With r2SCAN+U, we obtain for NaZnCrF$_6$ [P$\bar{3}$1c] a formation energy of -2.9 eV/atom.
With r2SCAN+rVV10, we obtain for MnThBr [P$\bar{3}$m1] an absolute value of the spin moment μ$_S$ at the Mn site (SOC included) of 3.04 μB.
Calculations on La$_2$RhPdGe$_4$ [Amm2] with r2SCAN yield a density of states at the Fermi level of 0.50 per eV per atom.
With r2SCAN, we obtain for Hg7P6Br4 [P21/c] a single-crystal elastic constant C11 of 50.6 GPa, a single-crystal elastic constant C12 of 27.1 GPa, a single-crystal elastic constant C13 of 23.6 GPa, a single-crystal elastic constant C22 of 54.7 GPa, a single-crystal elastic constant C23 of 24.8 GPa and a single-crystal elastic constant C33 of 59.4 GPa.
With r2SCAN, we obtain for ZnPd$_2$Se$_3$ [P$\bar{3}$m1] a shortest Pd–Se distance of 2.45 Å and a shortest Zn–Se distance of 2.74 Å.
With r2SCAN, we obtain for VMo$_4$Si$_3$ [I4/mcm] a ρλ along the worst axis of 18.6 ×10⁻¹⁶ Ω m².
With HSE06, we obtain for NaVIO$_6$ [P312] a magnitude of the largest V magnetic moment within atomic spheres of 0.78 μB.
With r2SCAN, we obtain for URhAl [P-62m] an absolute value of the spin moment μ$_S$ at the U site (SOC included) of 1.78 μB.
With r2SCAN+U, we obtain for LiCeIn$_2$Cl$_6$ [C2/m] a cerium 5d occupation number per atom of 1.6, a cerium 4f occupation number per atom of 1.2, a band center ε_4f − E$_{VBM}$ of occupied Ce states of -0.23 eV, an indium 5s occupation number per atom of 1.9, a band center ε_5s − E$_{VBM}$ of occupied In states of -2.63 eV and an indium 5p occupation number per atom of 0.6.
With r2SCAN, we obtain for Nb2Si [P-62m] a niobium 4d occupation number per atom of 4.3, an occupied Nb 4d band center relative to the Fermi level of -2.23 eV, a silicon 3p occupation number per atom of 2.8 and an occupied Si 3p band center relative to the Fermi level of -3.44 eV.
Calculations on BaCuAsSe3 [P21/m] with r2SCAN+rVV10 yield a magnitude of e²qQ/h at the Cu site of 8.67 MHz, a highest-frequency Cu NQR line of 4.45 MHz, an electric field gradient V$_{zz}$ at As of -4.62 ×10²¹ V/m², a η$_Q$(As) of 0.37, a magnitude of e²qQ/h at the As site of 34.8 MHz and a highest-frequency As NQR line of 17.8 MHz.
With r2SCAN+U, we obtain for BiMg$_2$MnO$_6$ [Cmcm] a Curie–Weiss temperature of 3.2 K.